First-principles data

formula, functional, remark, migration energy of the F–vacancy pair on Ir sites along [001] [eV], migration energy of the F–vacancy pair on Ir sites along [1-30] [eV], energy barrier for interstitial fluorine migration parallel to [001] [eV], energy barrier for interstitial fluorine migration parallel to [1-30] [eV]
fluorine diffusion along the Σ5 (310)[001] symmetric tilt grain boundary in fcc iridium, DFT (r2SCAN), this method missed its lab check, 1.66, 1.62, 2.25, 1.38